First-principles data

| formula | symmetry | system | functional | remark | migration barrier (within the (001) plane) [eV] | upper bound on the migration barrier (in all three dimensions) [eV] | solution energy at the highest saddle (against bulk Cd) [eV] | energy of the true interstitial above the lowest form, where it takes a host atom's site [eV] | migration barrier as a true interstitial, never resting on a host atom's site [eV] |
|---|---|---|---|---|---|---|---|---|---|
| MoC | P-6m2 | Cd migration by the interstitial mechanism | r²SCAN | not checked against measurements | 1.77 | 3.44 | 14.07 | 1.48 | 3.13 |